W3NbSe2Te6 in Pm was studied in PBE+D3(BJ), where its volume equals 23.6 Å^3/atom.
Cs$_{3}$Sb in Fm-3m, no. 225 (under 2 GPa pressure) was studied in PET-OMat-S+D3(BJ) (machine-learned potential) (remark: without LO-TO splitting), where its highest optical phonon frequency at Γ equals 90 cm^-1.